We ran r²SCAN on Ba₂GaPd [R3m, rhombohedral] and found that its lowest optical-branch frequency at the BZ center (negative for an imaginary mode) is 39.57 cm⁻¹.

When Li2ScF5 [Immm] (at 6 GPa) is calculated with HSE, the length of lattice vector a is 3.857 angstrom, the unit cell dimension b is 5.066 angstrom, the c is 9.780 angstrom, the density is 2.673 g/cc, the nearest-neighbor distance averaged over all atoms is 1.904 angstrom and the ⟨dNN⟩ (Li site, 9-fold coordination) is 2.502 angstrom.

When BeSe₄Zn₃ [Pm, monoclinic] (under biaxial strain of +2.4% in the (010) plane) is calculated with MGGAC, the theoretical minimum direct band gap is 2.891 eV.

We ran BEEF-vdW on CsHKP [P3m1, trigonal] and found that its single-crystal elastic constant C11 is 20.59 GPa, its single-crystal elastic constant C12 is 10.48 GPa, its single-crystal elastic constant C13 is 3.49 GPa, its single-crystal elastic constant C33 is 8.67 GPa and its single-crystal elastic constant C44 is 2.14 GPa.

We ran HSE on KLaO₆Sn₂ [C2/m, monoclinic] and found that its lowest optical-branch frequency at the BZ center (negative for an imaginary mode) is 15.06 cm⁻¹.

When MoV [Cmmm, orthorhombic] (fixed VAl cell) is calculated with N12-SX, the theoretical band-gap energy is 0.00 eV.

When ordered Mo₀.₂₅W₀.₇₅ [Immm, orthorhombic] is calculated with SevenNet-l3i5 (machine-learned potential), the formation enthalpy is -0.02 eV atom⁻¹.

We ran SevenNet-0 (machine-learned potential) on Fe₃Ir [Pm3̄n, cubic] (remark: without LO-TO splitting) and found that its top zone-centre optical mode is 322 cm⁻¹.